Computed values

## MoO(NH3)Cl4* → MoOCl4* + NH3* on the Mo/N-terminated β-Mo2N(001) surface
harmonic transition-state theory on optB88-vdW//rev-vdW-DF2 results
remark: the same calculation in rev-vdW-DF2 missed its lab check on barriers; the program warned about an electronic state; only an estimate, as no saddle converged; further bonds break past the saddle
log10 kb (s⁻¹ per site, unit coverages) at 300 °C: -0.8